Simulation summary

Sn2ReWS8, sheet
functional: PBE
formation energy: -0.3 eV per atom